Relaxed structures from a DFT study of the reaction BH3(g) + H* → BH2* + H2(g) (exchange with a surface group; the two bonds swap partners) at a surface Sn atom next to Ge on H-covered Ge(001)-2×1

They can include metastable forms and reference structures, such as a clean host or a free molecule. Learned potentials proposed many of the starting structures, and made any amorphous part.

A slab (BGe111H51Sn), relaxed in r2SCAN+rVV10 with the first 64 atoms held:
164
Lattice="16.001 0 0 0 16.001 0 0 0 25" pbc="T T F"
H 2 0.829 6
H 6 0.829 6
H 10.001 0.829 6
H 14.001 0.829 6
H 2 3.171 6
H 6 3.171 6
H 10.001 3.171 6
H 14.001 3.171 6
H 2 4.829 6
H 6 4.829 6
H 10.001 4.829 6
H 14.001 4.829 6
H 2 7.171 6
H 6 7.171 6
H 10.001 7.171 6
H 14.001 7.171 6
H 2 8.83 6
H 6 8.83 6
H 10.001 8.83 6
H 14.001 8.83 6
H 2 11.172 6
H 6 11.172 6
H 10.001 11.172 6
H 14.001 11.172 6
H 2 12.83 6
H 6 12.83 6
H 10.001 12.83 6
H 14.001 12.83 6
H 2 15.172 6
H 6 15.172 6
H 10.001 15.172 6
H 14.001 15.172 6
Ge 2 2 7
Ge 6 2 7
Ge 10.001 2 7
Ge 14.001 2 7
Ge 2 6 7
Ge 6 6 7
Ge 10.001 6 7
Ge 14.001 6 7
Ge 2 10.001 7
Ge 6 10.001 7
Ge 10.001 10.001 7
Ge 14.001 10.001 7
Ge 2 14.001 7
Ge 6 14.001 7
Ge 10.001 14.001 7
Ge 14.001 14.001 7
Ge 0 2 8.414
Ge 4 2 8.414
Ge 8.001 2 8.414
Ge 12.001 2 8.414
Ge 0 6 8.414
Ge 4 6 8.414
Ge 8.001 6 8.414
Ge 12.001 6 8.414
Ge 0 10.001 8.414
Ge 4 10.001 8.414
Ge 8.001 10.001 8.414
Ge 12.001 10.001 8.414
Ge 0 14.001 8.414
Ge 4 14.001 8.414
Ge 8.001 14.001 8.414
Ge 12.001 14.001 8.414
Ge 4.031 0 9.821
Ge 7.969 0 9.822
Ge 12.036 0 9.819
Ge 15.971 0 9.822
Ge 4.026 3.997 9.817
Ge 7.973 4.002 9.825
Ge 12.032 4 9.822
Ge 15.971 3.999 9.82
Ge 4.031 8 9.825
Ge 7.969 8.001 9.825
Ge 12.027 8 9.83
Ge 15.967 8.001 9.823
Ge 4.026 12.003 9.817
Ge 7.973 12 9.825
Ge 12.033 12.001 9.822
Ge 15.972 12.002 9.82
Ge 2.001 0 11.15
Ge 10.005 0 11.141
Ge 1.999 4 11.15
Ge 2 12.001 11.15
Ge 10.005 4.008 11.158
Ge 1.998 8.001 11.15
Ge 9.993 8.001 11.164
Ge 10.006 11.995 11.156
Ge 5.999 0 11.318
Ge 14.004 0 11.318
Ge 5.993 3.99 11.308
Ge 14.004 3.997 11.315
Ge 6.003 8 11.326
Ge 13.999 8.001 11.325
Ge 5.993 12.011 11.308
Ge 14.004 12.004 11.315
Ge 2.001 2 12.513
Ge 10.005 1.997 12.507
Ge 1.998 6 12.513
Ge 10.002 6.005 12.538
Ge 1.999 10.001 12.514
Ge 10.003 9.998 12.536
Ge 2.001 14.001 12.512
Ge 10.006 14.004 12.507
Ge 5.998 1.997 12.782
Ge 14.005 1.999 12.779
Ge 5.976 5.982 12.769
Ge 14.006 5.991 12.779
Ge 5.976 10.018 12.77
Ge 14.006 10.009 12.779
Ge 5.998 14.004 12.781
Ge 14.005 14.002 12.779
Ge 0.119 2 14.073
Ge 3.882 2 14.075
Ge 8.122 1.975 14.062
Ge 11.887 1.997 14.067
Ge 8.081 5.892 14.056
Ge 0.118 5.999 14.072
Ge 3.874 5.998 14.077
Ge 11.901 5.998 14.087
Ge 0.118 10.002 14.072
Ge 3.875 10.001 14.079
Ge 11.901 10.004 14.087
Ge 8.084 10.11 14.054
Ge 0.12 14.001 14.071
Ge 3.881 14 14.074
Ge 8.122 14.025 14.061
Ge 11.888 14.003 14.068
Ge 0.752 -0.001 15.333
Ge 3.247 -0.001 15.334
Ge 8.76 0 15.332
Ge 11.254 0 15.332
Ge 8.759 3.943 15.34
Ge 0.752 4 15.335
Ge 3.246 3.999 15.338
Ge 11.253 3.99 15.337
Ge 0.752 8 15.331
Ge 3.249 8 15.341
Ge 0.752 12.002 15.334
Ge 3.246 12.003 15.338
Ge 11.253 12.01 15.338
Ge 8.758 12.058 15.34
Ge 11.395 8.001 15.395
Sn 8.7 8.002 15.454
H 6.737 8.03 16.503
H 3.782 -0.001 16.776
H 8.216 0 16.77
H 11.792 0.001 16.773
H 0.213 4 16.775
H 3.784 4.003 16.779
H 8.209 3.967 16.775
H 11.783 3.979 16.781
H 0.21 7.999 16.771
H 3.784 7.998 16.78
H 12.05 8.001 16.786
H 0.213 12.002 16.774
H 3.781 12.003 16.779
H 8.206 12.036 16.774
H 11.782 12.019 16.782
H 0.215 15.999 16.774
H 8.655 7.972 17.417
B 7.381 8.086 17.553
H 7.269 9.177 18.038
H 7.149 7.091 18.184

A slab (BGe111H51Sn), relaxed in r2SCAN+rVV10 with the first 64 atoms held:
164
Lattice="16.001 0 0 0 16.001 0 0 0 25" pbc="T T F"
H 2 0.829 6
H 6 0.829 6
H 10.001 0.829 6
H 14.001 0.829 6
H 2 3.171 6
H 6 3.171 6
H 10.001 3.171 6
H 14.001 3.171 6
H 2 4.829 6
H 6 4.829 6
H 10.001 4.829 6
H 14.001 4.829 6
H 2 7.171 6
H 6 7.171 6
H 10.001 7.171 6
H 14.001 7.171 6
H 2 8.83 6
H 6 8.83 6
H 10.001 8.83 6
H 14.001 8.83 6
H 2 11.172 6
H 6 11.172 6
H 10.001 11.172 6
H 14.001 11.172 6
H 2 12.83 6
H 6 12.83 6
H 10.001 12.83 6
H 14.001 12.83 6
H 2 15.172 6
H 6 15.172 6
H 10.001 15.172 6
H 14.001 15.172 6
Ge 2 2 7
Ge 6 2 7
Ge 10.001 2 7
Ge 14.001 2 7
Ge 2 6 7
Ge 6 6 7
Ge 10.001 6 7
Ge 14.001 6 7
Ge 2 10.001 7
Ge 6 10.001 7
Ge 10.001 10.001 7
Ge 14.001 10.001 7
Ge 2 14.001 7
Ge 6 14.001 7
Ge 10.001 14.001 7
Ge 14.001 14.001 7
Ge 0 2 8.414
Ge 4 2 8.414
Ge 8.001 2 8.414
Ge 12.001 2 8.414
Ge 0 6 8.414
Ge 4 6 8.414
Ge 8.001 6 8.414
Ge 12.001 6 8.414
Ge 0 10.001 8.414
Ge 4 10.001 8.414
Ge 8.001 10.001 8.414
Ge 12.001 10.001 8.414
Ge 0 14.001 8.414
Ge 4 14.001 8.414
Ge 8.001 14.001 8.414
Ge 12.001 14.001 8.414
Ge 4.031 0 9.821
Ge 7.969 0 9.822
Ge 12.037 0 9.819
Ge 15.971 0 9.822
Ge 4.028 3.998 9.818
Ge 7.973 4.002 9.826
Ge 12.031 4.001 9.824
Ge 15.972 3.999 9.819
Ge 4.032 8 9.825
Ge 7.969 8.001 9.825
Ge 12.027 8 9.829
Ge 15.968 8.001 9.823
Ge 4.027 12.003 9.817
Ge 7.973 12 9.825
Ge 12.032 12 9.823
Ge 15.972 12.002 9.82
Ge 2.001 0 11.149
Ge 10.006 0.001 11.141
Ge 2 3.999 11.148
Ge 1.998 8.001 11.149
Ge 2 12.001 11.149
Ge 10.004 4.01 11.161
Ge 9.994 8 11.163
Ge 10.005 11.994 11.159
Ge 5.999 0 11.317
Ge 14.003 -0.001 11.319
Ge 5.995 3.992 11.31
Ge 14.005 3.995 11.313
Ge 6.003 7.998 11.325
Ge 14 8.001 11.324
Ge 5.994 12.011 11.308
Ge 14.005 12.005 11.314
Ge 2.002 2 12.512
Ge 10.005 1.998 12.507
Ge 1.998 5.999 12.511
Ge 9.994 6.009 12.543
Ge 1.998 10.001 12.512
Ge 9.996 9.994 12.539
Ge 2.002 14.001 12.512
Ge 10.006 14.004 12.507
Ge 5.999 1.998 12.78
Ge 14.005 1.999 12.78
Ge 5.985 5.983 12.772
Ge 14.01 5.99 12.774
Ge 5.976 10.016 12.766
Ge 14.007 10.01 12.777
Ge 5.998 14.004 12.78
Ge 14.004 14.001 12.781
Ge 0.12 2 14.071
Ge 3.882 2 14.073
Ge 8.121 1.978 14.062
Ge 11.887 1.995 14.067
Ge 8.081 5.924 14.078
Ge 0.119 5.998 14.071
Ge 3.877 5.998 14.071
Ge 11.906 5.987 14.078
Ge 0.119 10.002 14.073
Ge 3.875 10.002 14.074
Ge 11.901 10.008 14.082
Ge 8.074 10.102 14.063
Ge 0.12 14.001 14.072
Ge 3.882 14 14.073
Ge 8.122 14.026 14.059
Ge 11.886 14.001 14.069
Ge 0.753 0 15.333
Ge 3.249 0 15.334
Ge 8.758 0.001 15.332
Ge 11.252 -0.001 15.333
Ge 0.752 3.999 15.333
Ge 3.247 3.999 15.334
Ge 8.756 3.952 15.333
Ge 11.252 3.989 15.337
Ge 0.755 8 15.331
Ge 3.252 7.999 15.335
Ge 0.754 12.002 15.335
Ge 3.249 12.002 15.337
Ge 11.247 12.009 15.34
Ge 8.751 12.057 15.339
Ge 11.438 7.992 15.389
Sn 8.773 8.031 15.494
H 0.217 0 16.774
H 3.784 0.001 16.775
H 8.214 -0.001 16.77
H 11.79 0.001 16.774
H 0.214 3.998 16.774
H 3.785 4.002 16.775
H 8.217 3.962 16.773
H 11.783 3.986 16.781
H 0.217 7.998 16.772
H 3.789 7.999 16.774
H 12.077 7.999 16.786
H 0.214 12.002 16.775
H 3.788 11.999 16.777
H 8.204 12.042 16.773
H 11.777 12.015 16.784
H 7.923 7.316 17.15
H 8.777 9.244 17.339
H 6.842 8.883 17.711
B 7.951 8.431 17.769
H 8.406 8.028 18.805

A slab (BGe111H51Sn), relaxed in r2SCAN+rVV10 with the first 64 atoms held:
164
Lattice="16.001 0 0 0 16.001 0 0 0 25" pbc="T T F"
H 2 0.829 6
H 6 0.829 6
H 10.001 0.829 6
H 14.001 0.829 6
H 2 3.171 6
H 6 3.171 6
H 10.001 3.171 6
H 14.001 3.171 6
H 2 4.829 6
H 6 4.829 6
H 10.001 4.829 6
H 14.001 4.829 6
H 2 7.171 6
H 6 7.171 6
H 10.001 7.171 6
H 14.001 7.171 6
H 2 8.83 6
H 6 8.83 6
H 10.001 8.83 6
H 14.001 8.83 6
H 2 11.172 6
H 6 11.172 6
H 10.001 11.172 6
H 14.001 11.172 6
H 2 12.83 6
H 6 12.83 6
H 10.001 12.83 6
H 14.001 12.83 6
H 2 15.172 6
H 6 15.172 6
H 10.001 15.172 6
H 14.001 15.172 6
Ge 2 2 7
Ge 6 2 7
Ge 10.001 2 7
Ge 14.001 2 7
Ge 2 6 7
Ge 6 6 7
Ge 10.001 6 7
Ge 14.001 6 7
Ge 2 10.001 7
Ge 6 10.001 7
Ge 10.001 10.001 7
Ge 14.001 10.001 7
Ge 2 14.001 7
Ge 6 14.001 7
Ge 10.001 14.001 7
Ge 14.001 14.001 7
Ge 0 2 8.414
Ge 4 2 8.414
Ge 8.001 2 8.414
Ge 12.001 2 8.414
Ge 0 6 8.414
Ge 4 6 8.414
Ge 8.001 6 8.414
Ge 12.001 6 8.414
Ge 0 10.001 8.414
Ge 4 10.001 8.414
Ge 8.001 10.001 8.414
Ge 12.001 10.001 8.414
Ge 0 14.001 8.414
Ge 4 14.001 8.414
Ge 8.001 14.001 8.414
Ge 12.001 14.001 8.414
Ge 4.031 0 9.821
Ge 7.969 0 9.822
Ge 12.036 0 9.819
Ge 15.971 0 9.822
Ge 4.028 3.998 9.818
Ge 7.973 4.002 9.826
Ge 12.031 4.001 9.824
Ge 15.972 3.999 9.819
Ge 4.032 8 9.825
Ge 7.969 8.001 9.825
Ge 12.027 8.001 9.829
Ge 15.968 8.001 9.822
Ge 4.027 12.003 9.818
Ge 7.973 11.999 9.825
Ge 12.031 12 9.823
Ge 15.972 12.002 9.819
Ge 2.001 0 11.149
Ge 10.005 0 11.141
Ge 2 3.999 11.148
Ge 1.999 8 11.149
Ge 2 12.001 11.149
Ge 10.004 4.01 11.161
Ge 9.993 8 11.163
Ge 10.004 11.992 11.16
Ge 5.999 0 11.318
Ge 14.003 0 11.319
Ge 5.995 3.992 11.31
Ge 14.005 3.995 11.312
Ge 6.003 7.999 11.326
Ge 14 8.001 11.323
Ge 5.994 12.01 11.309
Ge 14.005 12.006 11.313
Ge 2.001 2 12.511
Ge 10.005 1.997 12.507
Ge 1.999 5.999 12.511
Ge 9.994 6.009 12.543
Ge 1.997 10.001 12.511
Ge 9.994 9.992 12.543
Ge 2.001 14.001 12.512
Ge 10.006 14.004 12.507
Ge 5.999 1.997 12.781
Ge 14.005 1.999 12.78
Ge 5.984 5.984 12.773
Ge 14.009 5.989 12.773
Ge 5.978 10.016 12.769
Ge 14.008 10.011 12.774
Ge 5.999 14.004 12.781
Ge 14.005 14.002 12.78
Ge 0.12 2 14.071
Ge 3.882 2 14.072
Ge 8.121 1.978 14.063
Ge 11.886 1.996 14.067
Ge 8.081 5.923 14.078
Ge 0.119 5.998 14.07
Ge 3.877 5.998 14.073
Ge 11.906 5.988 14.077
Ge 0.118 10.003 14.071
Ge 3.874 10.003 14.073
Ge 11.904 10.009 14.079
Ge 8.075 10.093 14.073
Ge 0.12 14.001 14.071
Ge 3.882 14 14.073
Ge 8.122 14.025 14.06
Ge 11.886 14.003 14.068
Ge 0.753 0 15.332
Ge 3.248 0 15.334
Ge 8.759 0 15.333
Ge 11.253 -0.001 15.333
Ge 0.752 3.999 15.333
Ge 3.247 3.998 15.335
Ge 8.756 3.952 15.334
Ge 11.252 3.99 15.337
Ge 0.752 8 15.329
Ge 3.249 8 15.334
Ge 0.752 12.002 15.334
Ge 3.247 12.002 15.336
Ge 11.251 12.009 15.338
Ge 8.756 12.055 15.338
Ge 11.445 7.997 15.389
Sn 8.783 8.016 15.51
H 0.216 0 16.774
H 3.784 0.001 16.775
H 11.792 0 16.773
H 0.213 3.998 16.774
H 3.783 3.999 16.776
H 8.217 3.964 16.774
H 11.786 3.984 16.779
H 0.215 7.999 16.77
H 3.783 8.002 16.775
H 12.093 8.001 16.781
H 0.213 12.001 16.774
H 3.784 12 16.777
H 8.214 12.044 16.776
H 11.783 12.016 16.781
H 8.216 15.999 16.771
H 8.122 7.109 17.198
H 8.563 9.184 17.286
B 8.069 8.192 17.852
H 6.901 8.408 18.015
H 8.809 7.956 18.767

A slab (BGe111H49Sn), relaxed in r2SCAN+rVV10 with the first 64 atoms held:
162
Lattice="16.001 0 0 0 16.001 0 0 0 25" pbc="T T F"
H 2 0.829 6
H 6 0.829 6
H 10.001 0.829 6
H 14.001 0.829 6
H 2 3.171 6
H 6 3.171 6
H 10.001 3.171 6
H 14.001 3.171 6
H 2 4.829 6
H 6 4.829 6
H 10.001 4.829 6
H 14.001 4.829 6
H 2 7.171 6
H 6 7.171 6
H 10.001 7.171 6
H 14.001 7.171 6
H 2 8.83 6
H 6 8.83 6
H 10.001 8.83 6
H 14.001 8.83 6
H 2 11.172 6
H 6 11.172 6
H 10.001 11.172 6
H 14.001 11.172 6
H 2 12.83 6
H 6 12.83 6
H 10.001 12.83 6
H 14.001 12.83 6
H 2 15.172 6
H 6 15.172 6
H 10.001 15.172 6
H 14.001 15.172 6
Ge 2 2 7
Ge 6 2 7
Ge 10.001 2 7
Ge 14.001 2 7
Ge 2 6 7
Ge 6 6 7
Ge 10.001 6 7
Ge 14.001 6 7
Ge 2 10.001 7
Ge 6 10.001 7
Ge 10.001 10.001 7
Ge 14.001 10.001 7
Ge 2 14.001 7
Ge 6 14.001 7
Ge 10.001 14.001 7
Ge 14.001 14.001 7
Ge 0 2 8.414
Ge 4 2 8.414
Ge 8.001 2 8.414
Ge 12.001 2 8.414
Ge 0 6 8.414
Ge 4 6 8.414
Ge 8.001 6 8.414
Ge 12.001 6 8.414
Ge 0 10.001 8.414
Ge 4 10.001 8.414
Ge 8.001 10.001 8.414
Ge 12.001 10.001 8.414
Ge 0 14.001 8.414
Ge 4 14.001 8.414
Ge 8.001 14.001 8.414
Ge 12.001 14.001 8.414
Ge 4.031 0 9.821
Ge 7.969 0 9.821
Ge 12.036 0 9.819
Ge 15.971 0 9.822
Ge 4.03 3.998 9.819
Ge 7.973 4.001 9.824
Ge 12.031 4.001 9.823
Ge 15.971 4 9.82
Ge 4.034 8 9.825
Ge 7.968 8.001 9.825
Ge 12.026 8 9.828
Ge 15.968 8 9.823
Ge 4.029 12.002 9.819
Ge 7.972 12 9.824
Ge 12.031 12 9.823
Ge 15.971 12.002 9.82
Ge 2.001 0 11.148
Ge 10.005 0 11.141
Ge 2 3.999 11.148
Ge 2 8.001 11.149
Ge 2 12.001 11.148
Ge 10.003 4.008 11.157
Ge 9.994 8.001 11.162
Ge 10.003 11.993 11.157
Ge 5.999 0 11.317
Ge 14.003 0 11.318
Ge 5.997 3.996 11.313
Ge 14.003 3.997 11.315
Ge 6.003 8.001 11.328
Ge 13.998 8 11.322
Ge 5.997 12.006 11.312
Ge 14.003 12.004 11.315
Ge 2.002 2 12.511
Ge 10.005 1.997 12.506
Ge 1.998 6 12.511
Ge 9.994 6.006 12.534
Ge 1.999 10.001 12.511
Ge 9.993 9.996 12.534
Ge 2.001 14.001 12.512
Ge 10.004 14.004 12.506
Ge 6.001 1.998 12.779
Ge 14.003 1.999 12.78
Ge 5.995 5.988 12.778
Ge 14.003 5.994 12.778
Ge 5.995 10.014 12.778
Ge 14.003 10.007 12.778
Ge 6 14.003 12.779
Ge 14.003 14.001 12.779
Ge 0.119 2 14.07
Ge 3.884 1.999 14.071
Ge 8.121 1.98 14.061
Ge 11.885 1.996 14.067
Ge 8.098 5.942 14.079
Ge 0.117 5.998 14.071
Ge 3.881 5.997 14.069
Ge 11.89 5.993 14.076
Ge 0.117 10.003 14.071
Ge 3.881 10.004 14.069
Ge 11.889 10.008 14.076
Ge 8.097 10.059 14.08
Ge 0.119 14.002 14.07
Ge 3.884 14.001 14.071
Ge 8.121 14.022 14.061
Ge 11.885 14.004 14.067
Ge 0.753 0 15.331
Ge 3.248 0 15.332
Ge 8.758 0 15.329
Ge 11.252 0 15.331
Ge 0.752 3.999 15.332
Ge 3.247 3.999 15.332
Ge 8.752 3.958 15.328
Ge 11.248 3.99 15.333
Ge 0.752 8 15.329
Ge 3.249 8.001 15.327
Ge 0.752 12.002 15.332
Ge 3.247 12.002 15.333
Ge 8.751 12.044 15.328
Ge 11.247 12.01 15.334
Ge 11.378 8 15.377
Sn 8.684 8.001 15.585
H 0.216 0 16.773
H 3.784 0 16.774
H 8.215 0 16.769
H 11.79 0 16.773
H 0.216 3.998 16.775
H 3.783 4.001 16.774
H 8.216 3.96 16.77
H 11.782 3.986 16.776
H 0.219 8 16.772
H 3.785 8.001 16.77
H 12.074 8.001 16.751
H 0.215 12.002 16.774
H 3.783 12.001 16.775
H 8.215 12.042 16.77
H 11.782 12.016 16.777
B 8.34 7.997 17.783
H 8.308 6.96 18.369
H 8.262 9.03 18.37
